First-principles data

RuPt4Zn (space group P4/mmm); r²SCAN; D(E) averaged from about 0.2 eV below to about 0.2 eV above EF 0.778 states/eV per atom
SnGePb4 (space group Cm); PBEsol; cell volume per atom 36.7 Å^3/atom
Ge3Si (space group P21/m), +1% biaxial strain in the (001) plane; PBEsol; E(ε) − E(0) 2.086 meV per atom; average in-plane stress (σxx + σyy)/2 (tensile > 0) 1.597 GPa
Nb3W3Ga2 (space group R32), +1% biaxial strain in the (11-20) plane; PBEsol; cell volume per atom 16.1 Å^3/atom
C5H6N2O5 (space group P-1), at 6 GPa; G0W0+BSE; EB of the lowest-lying direct exciton 1.335 eV; n(589 nm) with excitonic effects 1.862
Ba₃Fe₂CuO₈ (space group Pmmm, #47), in the Sr₃Fe₂CuO₈ lattice; HSE06; net magnetic moment μ 0.61 Bohr magnetons per atom
Sr₅PbSe₆ (space group P3̄1m, #162); r²SCAN; Debye temperature (elastic) 242.9 K
ordered Mo₀.₅W₀.₅S₁.₅Se₀.₅ (space group R3m, #160); rev-vdW-DF2; cell volume per atom 18.5 Å^3/atom